DFT results

compound & space group & case & functional & remark & result \\
\hline
monoclinic O₃SnTi & P2₁/m & chlorine at the oxygen position, crystallographic site 2e, x/a = 0.81, y/b = 0.25, z/c = 0.33 & r2SCAN+rVV10 with HSE06 band edges & - & PL band width W(300 K) for hole capture by the 0 state 0.53 eV \\
cubic Al₅Lu₃O₁₂ & Ia3̄d & oxygen vacancy & r2SCAN with HSE06 band edges & further charges may be stable & PL band width W(300 K) for hole capture by the +1 state 0.81 eV \\
tetragonal BeMgS₂ & I4̄2d & magnesium vacancy & r2SCAN with HSE06 band edges & - & emission linewidth at 300 K for electron capture by the -1 charge state 0.46 eV \\
monoclinic ordered Hf₀.₅Zr₀.₅O₂ & P2₁ & boron at the zirconium position & r2SCAN with HSE06 band edges & - & emission linewidth at 300 K for electron capture by the 0 charge state 0.73 eV \\